Computed values

crystal, system, functional, remark, result
amorphous indium-gallium oxide (2:1 In:Ga), "In atom (bonded to 6 O and 1 H; to 6 O without the defect; 1.89 Å from the defect) at an O vacancy holding one H (charge -1; as H on metal; the missing O was bonded to 2 In and 1 Ga; nearest metals Ga at 1.9 Å, In at 2.1 Å, In at 2.3 Å, In at 3.2 Å and Ga at 3.3 Å)", LAK on r2SCAN geometries, "such values missed their lab check, which had only other elements; a learned potential made the glass; metals trap two of the electrons, and in HSE06 such forms are almost never as stable as charge +1", QCC C_Q for In-115 183 MHz
amorphous indium-gallium oxide (1:1 In:Ga), "In atom (with a share of the trapped electrons; neighbours O at 2.11, 2.14, 2.28, 2.29 and 2.47 Å; nearest metal Ga at 2.69 Å; 2.0 Å from the defect) at an O vacancy holding one H (charge -1; as H on metal; the missing O was bonded to 3 In and 1 Ga; nearest metals Ga at 1.7 Å, In at 2.0 Å, In at 2.4 Å, In at 2.7 Å and In at 2.9 Å)", LAK on r2SCAN geometries, "such values missed their lab check, which had only other elements; a learned potential made the glass; the structure isn't a minimum in HSE06; it may ionize in a larger cell; metals trap two of the electrons, and in HSE06 such forms are almost never as stable as charge +1", QCC C_Q for In-115 307 MHz; EFG asymmetry parameter η 0.53